Simulation summary

Task: estimate the DFT (r2SCAN) result for a nitrogen interstitial defect next to substitutional zirconium on the hafnium site in monoclinic HfO2 (charge state -1, at the O site coordinated by 3 Hf at 2.04–2.14 Å) (remark: such values missed their lab check, which had only other elements).
Answer: initial-state Hf 4f core-level binding energy shift relative to the pristine crystal for an atom 2.5 Å from the defect center -0.22 eV, initial-state Hf 4f core-level binding energy shift relative to the pristine crystal for an atom 2.6 Å from the defect center -0.30 eV, initial-state Hf 4f core-level binding energy shift relative to the pristine crystal for an atom 3.0 Å from the defect center -0.14 eV and initial-state Hf 4f core-level binding energy shift relative to the pristine crystal for an atom 4.3 Å from the defect center -0.30 eV